Simulation summary

## decomposition of surface-bound RuI₂ to surface-bound RuI and iodine adatom on Ru(0001)
harmonic transition-state theory on RPBE//rev-vdW-DF2 results
remark: a pose with a barely broken bond is lower
log₁₀(k_−1/s⁻¹), reverse step, per site with θ = 1 for each reacting adsorbate, T = 300 °C: 10.9

## elementary step SiClF₃* → SiF₃* + Cl* on the Ni-terminated (100) surface of δ-Ni₂Si (axes b < a < c)
harmonic transition-state theory on RPBE//rev-vdW-DF2 results
log₁₀(k_−1/s⁻¹), reverse step, per site with θ = 1 for each reacting adsorbate, T = 300 °C: 1.8
log10 of the reaction probability per gas-surface collision at 300 °C: -9.7

## reaction Al(C2H5)(hfac)* → Al(C2H5)* + hfac* on Al-terminated θ-CuAl2(001), hfac: hexafluoroacetylacetonate
harmonic transition-state theory on r²SCAN+rVV10//rev-vdW-DF2 results
remark: the same calculation in rev-vdW-DF2 missed its lab check on barriers; the surface itself rearranges; no saddle was found on the path
log₁₀(k_−1/s⁻¹), reverse step, per site with θ = 1 for each reacting adsorbate, T = 300 °C: 7.3

## the reaction I2* → 2 I* on Si-terminated NiSi2(111)
harmonic transition-state theory on r²SCAN+rVV10//rev-vdW-DF2 results
remark: the same calculation in rev-vdW-DF2 missed its lab check on barriers; no saddle was found on the path
log₁₀(k_−1/s⁻¹), reverse step, per site with θ = 1 for each reacting adsorbate, T = 300 °C: -5.5
log10 of the reaction probability per gas-surface collision at 300 °C: 0.0

## the reaction Ti(CH3)2(Cp)* → Ti(CH3)2* + (Cp)* on Si-terminated C49-TiSi2(021) (axes a < c < b)
harmonic transition-state theory on r²SCAN+rVV10//rev-vdW-DF2 results
remark: the same calculation in rev-vdW-DF2 missed its lab check on barriers; a bond is so stretched that an adsorbate may be little more than its pieces
log₁₀(k_−1/s⁻¹), reverse step, per site with θ = 1 for each reacting adsorbate, T = 300 °C: 2.6

## the reaction cyclo[C(O)CH2CHCHCHCHCHCH]* → cyclo[C(O)CHCHCHCHCHCHCH]* + H* on Cu(111)
harmonic transition-state theory on RPBE//rev-vdW-DF2 results
log₁₀(k_−1/s⁻¹), reverse step, per site with θ = 1 for each reacting adsorbate, T = 300 °C: 7.2
log10 of the reaction probability per gas-surface collision at 300 °C: -21.7

## AlClI₃* → AlClI₂* + I* on Al/Co-terminated CoAl(110)
harmonic transition-state theory on RPBE//rev-vdW-DF2 results
remark: an adsorbate has partly split; the saddle is mainly another motion than the bond's breaking
log₁₀(k_−1/s⁻¹), reverse step, per site with θ = 1 for each reacting adsorbate, T = 300 °C: -2.3

## elementary step AlH₃(N(CH₃)₃)* → AlH₂(N(CH₃)₃)* + H* over the Co(0001) slab
harmonic transition-state theory on rev-vdW-DF2 results
remark: this method missed its lab check on barriers; it probably has a faster way to split
log₁₀(k_−1/s⁻¹), reverse step, per site with θ = 1 for each reacting adsorbate, T = 300 °C: 12.0
log10 of the reaction probability per gas-surface collision at 300 °C: 0.0

## Al(C₂H₅)(CH₃)(ads) → Al(C₂H₅)(ads) + CH₃(ads) on γ-TiAl(110) with Al termination
harmonic transition-state theory on RPBE//rev-vdW-DF2 results
remark: no saddle, as the path falls straight to the products; a reactant or product has no intact minimum
log₁₀(k_−1/s⁻¹), reverse step, per site with θ = 1 for each reacting adsorbate, T = 300 °C: 10.0

## breakup of surface-bound CH₃NH₂ into an adsorbed CH₃NH fragment and one hydrogen adatom on the scandium/silicon-terminated (010) face of ScSi (c the shortest axis, b the longest)
harmonic transition-state theory on optB88-vdW//rev-vdW-DF2 results
remark: the same calculation in rev-vdW-DF2 missed its lab check on barriers
log₁₀(k_−1/s⁻¹), reverse step, per site with θ = 1 for each reacting adsorbate, T = 300 °C: -1.8
log10 of the reaction probability per gas-surface collision at 300 °C: -0.9

## the reaction AlH(CH3)2Cl* → AlH(CH3)Cl* + CH3* on Al/Rh-terminated RhAl(110)
harmonic transition-state theory on r²SCAN+rVV10//rev-vdW-DF2 results
remark: the same calculation in rev-vdW-DF2 missed its lab check on barriers; only an estimate, as no saddle converged
log₁₀(k_−1/s⁻¹), reverse step, per site with θ = 1 for each reacting adsorbate, T = 300 °C: 10.9

## reaction Rh(C2H4)2(Cp)* → Rh(C2H4)2* + (Cp)* on Si-terminated MnP-type RhSi(011) (axes b < a < c)
harmonic transition-state theory on RPBE//rev-vdW-DF2 results
remark: DFT didn't follow the whole path; the saddle is mainly another motion than the bond's breaking
log₁₀(k_−1/s⁻¹), reverse step, per site with θ = 1 for each reacting adsorbate, T = 300 °C: -4.3
log10 of the reaction probability per gas-surface collision at 300 °C: -15.0

## surface reaction CHC_ads → CH_ads + C_ads at the Ni/Si-terminated (111) surface of NiSi
harmonic transition-state theory on rev-vdW-DF2 results
remark: this method missed its lab check on barriers; the surface itself rearranges; the saddle has no imaginary mode on a rigid slab; the barrier may be too low, as DFT didn't follow the whole path
log₁₀(k_−1/s⁻¹), reverse step, per site with θ = 1 for each reacting adsorbate, T = 300 °C: -1.7

## reaction Ir(C2H4)2(Cp)* + H* → Ir(C2H4)2* + CpH* on Si-terminated IrSi(011) (axes b < a < c)
harmonic transition-state theory on optB88-vdW//rev-vdW-DF2 results
remark: the same calculation in rev-vdW-DF2 missed its lab check on barriers; the path may rise further; only an estimate, as no saddle converged
log₁₀(k_−1/s⁻¹), reverse step, per site with θ = 1 for each reacting adsorbate, T = 300 °C: -13.3

## WCl₅* → WCl₄* + Cl* on Si-terminated tetragonal WSi₂(112) with 14.5 preadsorbed Si atoms/nm², supercell area of 1.24 nm²
harmonic transition-state theory on r²SCAN+rVV10//rev-vdW-DF2 results
remark: the same calculation in rev-vdW-DF2 missed its lab check on clean surfaces' barriers; the surface itself rearranges; an adsorbed state may be short-lived; the search may have missed a lower arrangement of the layer
log₁₀(k_−1/s⁻¹), reverse step, per site with θ = 1 for each reacting adsorbate, T = 300 °C: 4.0

## AlH₂* → AlH* + H* on Al/Ir-terminated IrAl(110)
harmonic transition-state theory on optB88-vdW//rev-vdW-DF2 results
remark: the same calculation in rev-vdW-DF2 missed its lab check on barriers
log₁₀(k_−1/s⁻¹), reverse step, per site with θ = 1 for each reacting adsorbate, T = 300 °C: 10.9

## the reaction Nb(CH3)3Cl2* → Nb(CH3)2Cl2* + CH3* on Si-terminated NbSi2(10-12)
harmonic transition-state theory on r²SCAN+rVV10//rev-vdW-DF2 results
remark: the same calculation in rev-vdW-DF2 missed its lab check on barriers; the surface itself rearranges
log₁₀(k_−1/s⁻¹), reverse step, per site with θ = 1 for each reacting adsorbate, T = 300 °C: -4.2

## step in which adsorbed MoO₂I₂ and adsorbed Al react to give adsorbed MoO₂I and adsorbed AlI on Mo(110)
harmonic transition-state theory on RPBE//rev-vdW-DF2 results
remark: a bond is so stretched that an adsorbate may be little more than its pieces
log₁₀(k_−1/s⁻¹), reverse step, per site with θ = 1 for each reacting adsorbate, T = 300 °C: 6.9

## the reaction MoO2Br2* → MoO2Br* + Br* on Si-terminated tetragonal MoSi2(112) precovered with 12.1 O per nm², 1.24 nm² cell
harmonic transition-state theory on RPBE//rev-vdW-DF2 results
remark: the surface itself rearranges; the layer has a lower arrangement that the search missed; the layer rearranges into a higher form than its reference, and a lower one may exist; may include a further rebuilding of the surface
log₁₀(k_−1/s⁻¹), reverse step, per site with θ = 1 for each reacting adsorbate, T = 300 °C: -10.1

## C-O bond scission in adsorbed CO to give C* + O* on Al/Sc-terminated Al₃Sc(111)
harmonic transition-state theory on rev-vdW-DF2 results
remark: this method missed its lab check on barriers; an adsorbed atom has sunk below the surface; no saddle, as the path falls straight to the products
log₁₀(k_−1/s⁻¹), reverse step, per site with θ = 1 for each reacting adsorbate, T = 300 °C: -12.2

## the reaction hfac* + N2H4* → Hhfac* + NH2NH* on Rh(111), Hhfac: hexafluoroacetylacetone (enol), hfac: hexafluoroacetylacetonate
harmonic transition-state theory on rev-vdW-DF2 results
remark: this method missed its lab check on barriers; the saddle has no imaginary mode on a rigid slab
log₁₀(k_−1/s⁻¹), reverse step, per site with θ = 1 for each reacting adsorbate, T = 300 °C: 10.8

## dissociation of adsorbed CHCC into adsorbed CH and C2 on the Si-terminated TaSi₂(101̄2) surface
harmonic transition-state theory on RPBE//rev-vdW-DF2 results
log₁₀(k_−1/s⁻¹), reverse step, per site with θ = 1 for each reacting adsorbate, T = 300 °C: 3.4

## the reaction PH2* → PH* + H* on Mo/N-terminated β-Mo2N(001)
harmonic transition-state theory on optB88-vdW//rev-vdW-DF2 results
remark: the same calculation in rev-vdW-DF2 missed its lab check on barriers; the program warned about an electronic state; the saddle is mainly another motion than the bond's breaking
log₁₀(k_−1/s⁻¹), reverse step, per site with θ = 1 for each reacting adsorbate, T = 300 °C: 2.4

## the reaction Ta(CH3)3Cl2* + AlH3* → Ta(CH3)3Cl* + AlH3Cl* on Al-terminated Al3Ta(110)
harmonic transition-state theory on optB88-vdW//rev-vdW-DF2 results
remark: the same calculation in rev-vdW-DF2 missed its lab check on barriers; a lower path, on which other bonds change too, may exist
log₁₀(k_−1/s⁻¹), reverse step, per site with θ = 1 for each reacting adsorbate, T = 300 °C: -7.1